{"compound": "Zn₂HgTe₃", "space_group": "P1", "method": "DFT (r2SCAN)", "longest distance from Hg to its first shell of neighbours [Å]": 3.151}